Simulation summary

formula, space group, functional, result
TiNb, Pmma, DFT-r2SCAN, formation energy from the elements 0.05 eV per atom
tetragonal La₂Sc₂CBi₂, No. 139, r2SCAN+rVV10, magnetisation μ_0M 0.076 T; spin polarization at the Fermi level 5 %
Rb3KRu2O8, P-3m1, DFT-r2SCAN, formation energy from the elements -1.48 eV per atom
tetragonal intermetallic WCoRu₂, No. 123, DFT-r2SCAN, V/N 13.3 Å³ per atom